Calculated properties

Calculations on N vacancy close to the GaN(0001)/HfO$_{2}$ interface (interface 1: Ga-polar GaN(0001) against HfO$_{2}$, site 1.5 Å into GaN with 4 Ga neighbours) with r²SCAN (remark: one site in one model; one charge is only metastable; not converged with the cell's size; the same calculation in HSE06 missed its lab check) yield an E(-1/-2) − E$_{V}$, with E$_{V}$ of GaN of 3.15 eV, an E(-1/-3) − E$_{V}$, with E$_{V}$ of GaN of 3.15 eV and an E(-2/-3) − E$_{V}$, with E$_{V}$ of GaN of 3.15 eV.

Calculations on N vacancy close to the GaN(1$\bar{1}$00)/SiO$_{2}$ interface (1.7 Å into the GaN from interface 1, site bonded to 4 Ga) with HSE (remark: one site in one model; the defect moves or rebonds away from this site; its rebonding leaves an atom further out short of a bond; this method missed its lab check) yield an E(+2/+1) − E$_{V}$, with E$_{V}$ of GaN of 0.20 eV, a conduction band minimum of GaN minus the (+2/+1) charge transition level of 3.01 eV, a (+2/+1) charge transition level above the VBM of amorphous SiO$_{2}$ of 1.09 eV and a depth of the (+2/+1) defect level below the conduction band edge of amorphous SiO$_{2}$ of 6.38 eV.

Calculations on V_Ga + 3 H near the Al$_{2}$O$_{3}$/GaN(0001) interface (0.8 Å into the GaN from its (0001) gallium-face interface with Al$_{2}$O$_{3}$ (interface 1)) with HSE (remark: one site in one model; one charge is only metastable; includes a wider rearrangement of the stack; this method missed its lab check) yield an E(+2/+1) − E$_{V}$, with E$_{V}$ of GaN of -0.43 eV.

With r²SCAN, we obtain for an H interstitial near the Al$_{2}$SiO$_{5}$/GaN(0001) interface (interface 1: Ga-face GaN(0001)/Al$_{2}$SiO$_{5}$, 3.9 Å into GaN, coordination: 1 N (q = +1), 3 Ga (q = -1)) (remark: one site in one model; one charge is only metastable; the H stays a proton, with its electrons on the stack's own atoms; the same calculation in HSE06 missed its lab check) an E(+1/0) − E$_{V}$, with E$_{V}$ of GaN of 2.85 eV.

With HSE, we obtain for interstitial H near the interface of Si3N4 on the polar faces of GaN (2.7 Å into the amorphous Si3N4 from interface 1, the Ga face, (0001), of GaN against Si3N4, bonded to 1 N at charge +2, bonded to 1 Si at charge -1) (remark: one site in one model; the defect moves or rebonds away from this site; its depth differs with its charge; this method missed its lab check) an E(+1/-1) − E$_{V}$, with E$_{V}$ of GaN of 2.93 eV, a conduction band minimum of GaN minus the (+1/-1) charge transition level of 0.28 eV, a (+1/-1) charge transition level above the VBM of amorphous Si$_{3}$N$_{4}$ of 2.48 eV and a depth of the (+1/-1) defect level below the conduction band edge of amorphous Si$_{3}$N$_{4}$ of 1.96 eV.

Calculations on an Al vacancy near the interface of pseudomorphic Al$_{0.25}$Ga$_{0.75}$N on GaN(0001) (4.2 Å from interface 1 toward the Al$_{0.25}$Ga$_{0.75}$N interior, Ga-face ((0001)) GaN abutting Al$_{0.25}$Ga$_{0.75}$N, 4 N neighbour shell) with TASK (remark: one site in one model; a metastable level in HSE06; a broken-symmetry spin state; the same calculation in HSE06 missed its lab check) yield an E(+1/0) − E$_{V}$, with E$_{V}$ of GaN of 0.08 eV.